Simulation summary

Task: estimate the BEEF-vdW result for Br2CsI in P63/mmc (remark: doubtful: it relaxed to a cell whose proportions differ from the given one's by over 8%).
Answer: average electron effective mass 0.94 m_0

Task: estimate the DFT (LDA) result for Cd2GeSe4 in I-42m.
Answer: average electron effective mass 0.14 m_0

Q: What does HSE06+D3(BJ) give for CCl6In4O in R3m?
A: The average electron effective mass is 1.07 m_0.

Q: What does PBEsol+SOC give for Ca2MgO3 in P-3m1?
A: The average electron effective mass is 0.66 m_0.

Task: estimate the DFT-r2SCAN result for AgH6IrKNa in F-43m.
Answer: average electron effective mass 0.53 m_0

Task: estimate the GLLB-SC result for CdPbS4Sr2 in P2/m.
Answer: average electron effective mass 0.32 m_0

Task: estimate the DFT-HSE06 result for Ca2O5W in C2/c.
Answer: average electron effective mass 0.97 m_0

Task: estimate the r2SCAN+rVV10 result for BrCaSeTl in R3m.
Answer: average electron effective mass 1.14 m_0

Q: What does DFT-r2SCAN give for Ba2Cl2O2Zn in C2/m?
A: The average electron effective mass is 0.47 m_0.

Task: estimate the HSE06+D3(BJ) result for MoRe2S5Se in Cm.
Answer: average electron effective mass 0.67 m_0

Task: estimate the DFT-PBEsol result for Ag2HfWO6 in R-3.
Answer: average electron effective mass 0.49 m_0

Q: What does r2SCAN-L give for CdMgS2SeZn in C2?
A: The average electron effective mass is 0.19 m_0.

Q: What does DFT-r2SCAN give for Mg2P3SbSn2 in C2?
A: The average electron effective mass is 0.15 m_0.

Q: What does DFT-PBEsol give for La2SeSO6Cl2 in Pm (remark: doubtful: two programs disagree under PBEsol)?
A: The average electron effective mass is 3.18 m_0.

Task: estimate the DFT-PBEsol result for GeLa2MgO6 in C2/m.
Answer: average electron effective mass 0.71 m_0

Q: What does LMBJ give for Lu2S2Te in Immm?
A: The average electron effective mass is 0.42 m_0.

Q: What does rMS-RPBEl give for O6PbSW in P3?
A: The average electron effective mass is 1.17 m_0.

Task: estimate the TASK result for AlGaIn2P3Sb in Pm.
Answer: average electron effective mass 0.32 m_0

Q: What does DFT-r2SCAN give for AlCa2GaO10Sb2 in C2?
A: The average electron effective mass is 0.39 m_0.

Q: What does DFT (LDA) give for Cs2LiNa3P2 in Pm?
A: The average electron effective mass is 0.15 m_0.

Q: What does DFT-PBEsol give for Cd2Mg2SeTe3 in R3m?
A: The average electron effective mass is 0.12 m_0.

Q: What does DFT-r2SCAN give for Li2NbO6Sb in R-3?
A: The average electron effective mass is 0.76 m_0.

Q: What does DFT (LDA) give for Na3HF2 in P-3m1?
A: The average electron effective mass is 0.54 m_0.

Task: estimate the DFT-PBEsol result for AuSbF6 in R-3.
Answer: average electron effective mass 0.59 m_0